## Cu2CdSiS2Se2 in C2
WC results
computed band gap: 0.59 eV

## SnAu3Sr2 in #166
PBEsol results
phonon-limited resistivity at 300 K: 19.3 μΩ cm

## SnZr2Ba3O9 in #164
r2SCAN+D3(BJ)-ATM results
remark: doubtful: it includes the strain energy of another functional's geometry
formation energy: -3.29 eV/atom

## ZrHf2S2Se4 in #156
r2SCAN+D3(BJ) results
mean electron effective mass: 0.63 m_e

## PbCa4Te5 in #139, applied [100]–[001] shear of +3.6%
WC results
computed smallest direct gap: 1.317 eV

## Zn3PdPt2Zr3 in #189
r2SCAN+SOC results
density of states within about 0.2 eV of the Fermi level: 0.577 states/eV per atom

## LuNaAs2O7 in #5, fixed NaScAs2O7 cell
PBEsol results
remark: without LO-TO splitting
highest zone-center phonon frequency: 917 cm-1

## SnCdAsSb in #160
r2SCAN+D3(BJ) results
density of states within about 0.2 eV of the Fermi level: 0.035 states/eV per atom